Simulation summary

dissociation of adsorbed IrF6 into adsorbed IrF5 and adsorbed F on the Si-terminated (011) surface of IrSi (b < a < c setting) precovered with 7.6 Si per nm², periodic surface cell of 1.57 square nanometres by harmonic transition-state theory on RPBE//rev-vdW-DF2 (remark: the surface itself rearranges; may be too fast, as any rise to the separated fragments isn't counted; further bonds break past the saddle) -> log10 of the reactive uptake coefficient per gas-surface collision at T = 300 °C 0.0
the reaction Ru(dmpd)2* → Ru(CH3C(CH)CHC(CH2)CH3)(dmpd)* + H* on Ru(0001) precovered with 0.6 dmpd per nm², 1.59 nm² cell, dmpd: 2,4-dimethylpentadienyl by harmonic transition-state theory on optB88-vdW//rev-vdW-DF2 (remark: the same calculation in rev-vdW-DF2 missed its lab check on clean surfaces' barriers; any barrier to entering the layer is left out; may be too fast, as any rise to the separated fragments isn't counted) -> log10 γ (reaction probability per gas-phase collision with the surface, no blocking by the layer, 300 °C) 0.0
SiH(CH3)3(a) → SiH(CH3)2(a) + CH3(a) on bromine-precovered molybdenum (110) at 5.3 Br nm⁻², periodic surface cell of 1.12 square nanometres by harmonic transition-state theory on r²SCAN+rVV10//rev-vdW-DF2 (remark: the same calculation in rev-vdW-DF2 missed its lab check on clean surfaces' barriers; the layer rearranges into a higher form than its reference, and a lower one may exist; any barrier to entering the layer is left out; only an estimate, as no saddle converged; may be too fast, as any rise to the separated fragments isn't counted) -> log10 γ (reaction probability per gas-phase collision with the surface, no blocking by the layer, 300 °C) -6.0
the reaction Al(CH3)3* → Al(CH3)2* + CH3* on Al-terminated RuAl(100) precovered with 11.2 CO per nm², 1.07 nm² cell by harmonic transition-state theory on RPBE//rev-vdW-DF2 (remark: the surface itself rearranges; the layer rearranges into a higher form than its reference, and a lower one may exist; the path may rise further; only an estimate, as no saddle converged) -> log10 γ (reaction probability per gas-phase collision with the surface, no blocking by the layer, 300 °C) -68.9
conversion of surface-bound HCOOH to surface-bound CHOH and one O adatom on Rh(211) with acac preadsorbed at an areal density of 1.7 nm⁻², 1.78 nm² cell, acac: acetylacetonate by harmonic transition-state theory on r²SCAN+rVV10//rev-vdW-DF2 (remark: the same calculation in rev-vdW-DF2 missed its lab check on clean surfaces' barriers; any barrier to entering the layer is left out; the slab's lower magnetic state isn't used) -> log10 γ (reaction probability per gas-phase collision with the surface, no blocking by the layer, 300 °C) -3.4
the reaction Al(CH3CH(CH2)CH3)2(EtCp)* → Al(CH3CH(CH2)CH3)(EtCp)* + CH3CH(CH2)CH3* on Al-terminated NiAl(100) by harmonic transition-state theory on r²SCAN+rVV10//rev-vdW-DF2 (remark: the same calculation in rev-vdW-DF2 missed its lab check on barriers; no saddle was found on the path) -> log10 of the reactive uptake coefficient per gas-surface collision at T = 300 °C 0.0
MoO2Br2* dissociation to MoO2Br* + Br* on the (110) face of Si-terminated Mo3Si carrying 3.7 N(CH3)2 per nm², periodic surface cell of 1.35 square nanometres by harmonic transition-state theory on rev-vdW-DF2 (remark: this method missed its lab check on clean surfaces' barriers; the barrier may be too high, as the path starts above the reactants' lowest state; the layer rearranges into a higher form than its reference, and a lower one may exist; the search may have missed a lower arrangement of the layer; may be too fast, as any rise to the separated fragments isn't counted) -> log10 γ (reaction probability per gas-phase collision with the surface, no blocking by the layer, 300 °C) 0.0
H loss from SiH3N(CH3)2* to give SiH2N(CH3)2* and H* on the Si-terminated (112) facet of tetragonal-phase MoSi2 already carrying 8.1 Cl adatoms per nm², periodic surface cell of 1.24 square nanometres by harmonic transition-state theory on optB88-vdW//rev-vdW-DF2 (remark: the same calculation in rev-vdW-DF2 missed its lab check on clean surfaces' barriers; the layer has a lower arrangement that the search missed; the saddle has no imaginary mode on a rigid slab; the surface itself rearranges; may include a further rebuilding of the surface; may be too fast, as any rise to the separated fragments isn't counted) -> log10 γ (reaction probability per gas-phase collision with the surface, no blocking by the layer, 300 °C) -12.9